Computed values

Cs2VO(P2O7) (space group Pnma) by r²SCAN+U -> F_vib(50 K) 80 meV atom⁻¹, F_vib(100 K) 76 meV atom⁻¹, F_vib(200 K) 62 meV atom⁻¹, F_vib(298 K) 40 meV atom⁻¹, F_vib(600 K) -59 meV atom⁻¹, F_vib(1000 K) -243 meV atom⁻¹
barium bismuth molybdenum oxide (BaBi2Mo4O16) (space group C2/c), evaluated at temperature T = 300 K by DFT (r2SCAN) -> median mean free path Λ of thermal energy carriers 8.1 nm, median speed of heat-carrying phonons 1.8 km/s, median relaxation time of heat-carrying phonons 4.2 ps
magnesium niobium sulfide (MgNb2S4) (space group Pnnm) by DFT (r2SCAN) -> εs 13.9
lutetium copper oxide (LuCuO2) (space group R-3m), evaluated at temperature T = 300 K by DFT (r2SCAN) -> phonon frequency below which 50% of the heat is carried for a grain size of 100 nm 67 cm⁻¹, phonon frequency below which 90% of the heat is carried for a grain size of 100 nm 172 cm⁻¹
silver triflate (AgCSO3F3) (space group R-3) by hybrid DFT (HSE06) -> electronic part of the relative permittivity (εel) 2.34, index of refraction 1.53, optical birefringence 0.043, electronic zero-frequency reflectivity R(0) 0.044, αel 9.17 Å³ per formula unit
copper magnesium rhodium sulfide (Cu2MgRh4S8) (space group R-3m) by DFT (r2SCAN) -> highest LO frequency of the IR-active modes 391 cm⁻¹
silver titanium oxide (Ag2Ti4O9) (space group C2/m) by DFT (r2SCAN) -> electronic part of the relative permittivity (εel) 5.36, ionic dielectric constant 14.0, index of refraction 2.32, optical birefringence 0.034, electronic zero-frequency reflectivity R(0) 0.157, αel 26.3 Å³ per formula unit
yttrium nickel carbide (YNiC2) (space group Amm2) by DFT (r2SCAN) -> unscreened plasma frequency 3.2 eV, root mean square electron velocity on the Fermi surface 0.42 ×10⁶ m/s, spin-summed density of states at the Fermi energy 0.26 per eV per atom, λe-ph 0.52, transport electron-phonon coupling constant 0.65, phonon energy at which the cumulative transport electron-phonon coupling reaches half its total 21 meV
trirubidium hydrogen diselenate (Rb3HSe2O8) (space group C2/c) by DFT (r2SCAN) (remark: has imaginary modes; without LO-TO splitting) -> highest Γ-point phonon frequency 1575 cm⁻¹
BaAsSe2 (space group C2), holes by r²SCAN+SOC -> Seebeck coefficient S at T = 600 K and doping concentration 1e+18 cm⁻³ 724 μV/K, Seebeck coefficient S at T = 600 K and doping concentration 1e+19 cm⁻³ 526 μV/K, Seebeck coefficient S at T = 600 K and doping concentration 1e+20 cm⁻³ 332 μV/K, Seebeck coefficient S at T = 600 K and doping concentration 1e+21 cm⁻³ 148 μV/K
AgIn3P2Se2 (space group P-4m2) by r²SCAN+SOC (remark: The undoped crystal's own electrons and holes change the coefficient by 10 μV/K or more up to 10¹⁸ per cm³ at 600 K and up to 10¹⁹ at 900 K, and the second set's often at heavier doping and lower temperature too. Those values, of which some even have their sign reversed, hang on the gap, and on giving electrons and holes the same relaxation time. r2SCAN usually makes a gap too narrow. HSE06 gives these bands a gap of 0.92 eV) -> intrinsic a-axis conductivity per unit relaxation time (σa/τ) at T = 300 K 0.00030 ×10¹⁸ per Ω m s, intrinsic a-axis conductivity per unit relaxation time (σa/τ) at T = 600 K 0.071 ×10¹⁸ per Ω m s, intrinsic a-axis conductivity per unit relaxation time (σa/τ) at T = 900 K 0.53 ×10¹⁸ per Ω m s, intrinsic σ/τ along c at 300 K 0.00023 ×10¹⁸ per Ω m s, intrinsic σ/τ along c at 600 K 0.055 ×10¹⁸ per Ω m s, intrinsic σ/τ along c at 900 K 0.41 ×10¹⁸ per Ω m s
laurionite-type lead hydroxybromide, electron carriers by r²SCAN+SOC -> Seebeck coefficient S at T = 600 K and doping concentration 1e+18 cm⁻³ -682 μV/K, Seebeck coefficient S at T = 600 K and doping concentration 1e+19 cm⁻³ -484 μV/K, Seebeck coefficient S at T = 600 K and doping concentration 1e+20 cm⁻³ -289 μV/K, Seebeck coefficient S at T = 600 K and doping concentration 1e+21 cm⁻³ -116 μV/K